DFT results

Formula, Space group, System, Method, "Relative permittivity εr (static, AMSET input)", Effective polar phonon energy [meV]
Li3GeSb3Te7, R3, "temperature: 600, bands: hse06, carriers: electrons, doping: 19", phonons at Γ and the response to a field (r2SCAN), 102.3, 17
Mg4GeO6, R-3m, "temperature: 300, bands: hse06, carriers: electrons, doping: 19", phonons at Γ and the response to a field (r2SCAN), 13.0, 54
ordered InAs0.5P0.5, P-4m2, -, phonons at Γ and the response to a field (r2SCAN+rVV10), 13.9, 35
AgScTe2, R3m, "temperature: 900, bands: hse06, carriers: electrons, doping: 19", phonons at Γ and the response to a field (r2SCAN), 18.0, 26